Computed values

HSE06 gives Ge-site Y in hexagonal germania (charge 0, spin 1/2, about C1 symmetry, nucleus: Ge with 4 O at 1.73 to 1.81 Å, 1.81 Å from the atom with the most spin) (remark: a lower, rearranged state exists; the isotropic part lacks core polarization) a ⁷³Ge A-tensor principal component with the smallest absolute value of 19.7 MHz, a principal HFCC A(⁷³Ge), intermediate in magnitude of 19.8 MHz and a principal ⁷³Ge HFCC of greatest magnitude of 21.1 MHz.

HSE06 gives a monovacancy next to substitutional N in α-germanium (at the measured lattice, charge 0, spin 1/2, about Cs symmetry, nucleus: Ge with 4 Ge at 2.44 to 2.48 Å, 5.86 Å from the atom with the most spin, mean of 2 alike) (remark: probably depends on the cell's size; sensitive to the k-mesh; rough, as it's sensitive to the k-mesh; the isotropic part lacks core polarization) a ⁷³Ge A-tensor principal component with the smallest absolute value of -8.41 MHz, a principal HFCC A(⁷³Ge), intermediate in magnitude of -8.65 MHz and a principal ⁷³Ge HFCC of greatest magnitude of -15.4 MHz.